surface reaction Si3H8(ads) + I(ads) → SiH3SiH2SiH2(ads) + HI(ads) on Si-terminated TiSi(210) (lattice parameters b < c < a) by harmonic transition-state theory on RPBE//rev-vdW-DF2 (remark: an adsorbate has partly split) → lg(kf/s⁻¹) at 200 °C, site-normalised, unit coverages 0.9, lg(kf/s⁻¹) at 300 °C, site-normalised, unit coverages 3.0, lg(kf/s⁻¹) at 400 °C, site-normalised, unit coverages 4.5, 300 °C reverse rate constant per site at unit coverages, log10(k/s⁻¹) 8.9
the reaction MoO2Cl2* + SiH3* → MoO2Cl* + SiH3Cl* on Mo(321) by harmonic transition-state theory on RPBE//rev-vdW-DF2 (remark: only an estimate, as no saddle converged; further bonds break past the saddle) → lg(kf/s⁻¹) at 200 °C, site-normalised, unit coverages -4.0, lg(kf/s⁻¹) at 300 °C, site-normalised, unit coverages -0.8, lg(kf/s⁻¹) at 400 °C, site-normalised, unit coverages 1.4, 300 °C reverse rate constant per site at unit coverages, log10(k/s⁻¹) 8.5
SiFI_ads → SiF_ads + I_ads on silicon-terminated TiSi2(111) with the C54 structure by harmonic transition-state theory on r2SCAN+rVV10//rev-vdW-DF2 (remark: the same calculation in rev-vdW-DF2 missed its lab check on barriers; the saddle has no imaginary mode on a rigid slab) → log10 of the rate constant of the forward reaction in s⁻¹ at 200 °C 7.8, log10 of the rate constant of the forward reaction in s⁻¹ at 300 °C 8.6, log10 of the rate constant of the forward reaction in s⁻¹ at 400 °C 9.2, 300 °C reverse rate constant per site at unit coverages, log10(k/s⁻¹) 8.8
Mo(NH)F5* → Mo(NH)F4* + F* on the Mo/N-terminated β-Mo2N(001) surface by harmonic transition-state theory on optB88-vdW//rev-vdW-DF2 (remark: the same calculation in rev-vdW-DF2 missed its lab check on barriers) → log10 of the rate constant of the forward reaction in s⁻¹ at 200 °C 8.3, log10 of the rate constant of the forward reaction in s⁻¹ at 300 °C 8.9, log10 of the rate constant of the forward reaction in s⁻¹ at 400 °C 9.3, 300 °C reverse rate constant per site at unit coverages, log10(k/s⁻¹) -9.1
reaction Ru(EtCp)(dmpd)* → Ru(CH3C(CH)CHC(CH2)CH3)(EtCp)* + H* on Ru(0001) precovered with 5.0 O per nm², 1.59 nm² cell, dmpd: 2,4-dimethylpentadienyl by harmonic transition-state theory on RPBE//rev-vdW-DF2 (remark: may be too fast, as any rise to the separated fragments isn't counted; the reactant is unbound in this method, so this means little) → log10 of the rate constant of the forward reaction in s⁻¹ at 200 °C -0.2, log10 of the rate constant of the forward reaction in s⁻¹ at 300 °C 2.1, log10 of the rate constant of the forward reaction in s⁻¹ at 400 °C 3.7
surface reaction H2* + F* → HF* + H* on the Ir(211) surface by harmonic transition-state theory on optB88-vdW//rev-vdW-DF2 (remark: the same calculation in rev-vdW-DF2 missed its lab check on barriers; the program warned about an electronic state; the path may rise further; only an estimate, as no saddle converged) → lg(kf/s⁻¹) at 200 °C, site-normalised, unit coverages 9.5, lg(kf/s⁻¹) at 300 °C, site-normalised, unit coverages 9.7, lg(kf/s⁻¹) at 400 °C, site-normalised, unit coverages 9.9, 300 °C reverse rate constant per site at unit coverages, log10(k/s⁻¹) 7.5
reaction Cu(acac)2* → Cu(CH3C(O)CHC(CH2)O)(acac)* + H* on Al-terminated θ-CuAl2(001) precovered with 15.9 Al per nm², 1.83 nm² cell, acac: acetylacetonate by harmonic transition-state theory on r2SCAN+rVV10//rev-vdW-DF2 (remark: the same calculation in rev-vdW-DF2 missed its lab check on clean surfaces' barriers; a bond is so stretched that an adsorbate may be little more than its pieces; an adsorbed state may be short-lived; it may split as it lands; may be too fast, as any rise to the separated fragments isn't counted) → log10 of the rate constant of the forward reaction in s⁻¹ at 200 °C 0.2, log10 of the rate constant of the forward reaction in s⁻¹ at 300 °C 2.3, log10 of the rate constant of the forward reaction in s⁻¹ at 400 °C 3.8
reaction SiH2OCH(CH2N(CH3)2)(CH3)* → SiHOCH(CH2N(CH3)2)(CH3)* + H* on Ni/Si-terminated NiSi(010) (axes b < a < c) by harmonic transition-state theory on rev-vdW-DF2 (remark: this method missed its lab check on barriers; further bonds break past the saddle) → log10 of the rate constant of the forward reaction in s⁻¹ at 200 °C 10.5, log10 of the rate constant of the forward reaction in s⁻¹ at 300 °C 11.0, log10 of the rate constant of the forward reaction in s⁻¹ at 400 °C 11.4, 300 °C reverse rate constant per site at unit coverages, log10(k/s⁻¹) 7.1
the reaction MoF5* → MoF4* + F* on Si-terminated Mo3Si(110) by harmonic transition-state theory on r2SCAN+rVV10//rev-vdW-DF2 (remark: the same calculation in rev-vdW-DF2 missed its lab check on barriers; further bonds break past the saddle) → log10 of the rate constant of the forward reaction in s⁻¹ at 200 °C 10.8, log10 of the rate constant of the forward reaction in s⁻¹ at 300 °C 11.2, log10 of the rate constant of the forward reaction in s⁻¹ at 400 °C 11.5, base-10 logarithm of the reactive sticking coefficient at 300 °C 0.0
the reaction cyclo[CH(SiCl2)CHCHCHCH]* → cyclo[CH(SiCl)CHCHCHCH]* + Cl* on Si-terminated hexagonal MoSi2(10-11) by harmonic transition-state theory on RPBE//rev-vdW-DF2 → log10 of the rate constant of the forward reaction in s⁻¹ at 200 °C 10.8, log10 of the rate constant of the forward reaction in s⁻¹ at 300 °C 11.1, log10 of the rate constant of the forward reaction in s⁻¹ at 400 °C 11.4, 300 °C reverse rate constant per site at unit coverages, log10(k/s⁻¹) 8.4
HCl_ads + O_ads -> OH_ads + Cl_ads on NiSi2(111) (Si-terminated) by harmonic transition-state theory on rev-vdW-DF2 (remark: this method missed its lab check on barriers; the path may rise further; only an estimate, as no saddle converged) → lg(kf/s⁻¹) at 200 °C, site-normalised, unit coverages 11.8, lg(kf/s⁻¹) at 300 °C, site-normalised, unit coverages 11.9, lg(kf/s⁻¹) at 400 °C, site-normalised, unit coverages 11.9, 300 °C reverse rate constant per site at unit coverages, log10(k/s⁻¹) -5.1
SiHCl2* dissociation to SiHCl* + Cl* on Si-terminated PtSi(011) (cell axes ordered b < a < c) by harmonic transition-state theory on RPBE//rev-vdW-DF2 (remark: no saddle was found on the path) → log10 of the rate constant of the forward reaction in s⁻¹ at 200 °C 7.0, log10 of the rate constant of the forward reaction in s⁻¹ at 300 °C 8.1, log10 of the rate constant of the forward reaction in s⁻¹ at 400 °C 8.9, 300 °C reverse rate constant per site at unit coverages, log10(k/s⁻¹) 6.4
CNH2(ads) → NH2(ads) + C(ads) on mixed-terminated (Al/Ni) NiAl(110) by harmonic transition-state theory on rev-vdW-DF2 (remark: this method missed its lab check on barriers) → log10 of the rate constant of the forward reaction in s⁻¹ at 200 °C 5.4, log10 of the rate constant of the forward reaction in s⁻¹ at 300 °C 6.6, log10 of the rate constant of the forward reaction in s⁻¹ at 400 °C 7.5, 300 °C reverse rate constant per site at unit coverages, log10(k/s⁻¹) 4.3
*CH3CO + *O → *CH2CO + *OH on W(110) by harmonic transition-state theory on rev-vdW-DF2 (remark: this method missed its lab check on barriers) → lg(kf/s⁻¹) at 200 °C, site-normalised, unit coverages -2.1, lg(kf/s⁻¹) at 300 °C, site-normalised, unit coverages 0.4, lg(kf/s⁻¹) at 400 °C, site-normalised, unit coverages 2.2, 300 °C reverse rate constant per site at unit coverages, log10(k/s⁻¹) 10.0
conversion of PH* to H* + P* on a δ-Ni2Si(100) slab terminated by its Ni layer (bulk axes b < a < c) by harmonic transition-state theory on r2SCAN+rVV10//rev-vdW-DF2 (remark: the same calculation in rev-vdW-DF2 missed its lab check on barriers) → log10 of the rate constant of the forward reaction in s⁻¹ at 200 °C 12.8, log10 of the rate constant of the forward reaction in s⁻¹ at 300 °C 12.9, log10 of the rate constant of the forward reaction in s⁻¹ at 400 °C 13.0
reaction Rh(C2H4)2(Cp)* → Rh(C2H4)(Cp)* + C2H4* on Rh(111) precovered with 5.1 H per nm², 1.57 nm² cell by harmonic transition-state theory on r2SCAN+rVV10//rev-vdW-DF2 (remark: the same calculation in rev-vdW-DF2 missed its lab check on clean surfaces' barriers; a lower path, on which other bonds change too, may exist; only an estimate, as no saddle converged; the slab's lower magnetic state isn't used; may be too fast, as any rise to the separated fragments isn't counted) → log10 of the rate constant of the forward reaction in s⁻¹ at 200 °C 1.6, log10 of the rate constant of the forward reaction in s⁻¹ at 300 °C 4.1, log10 of the rate constant of the forward reaction in s⁻¹ at 400 °C 5.8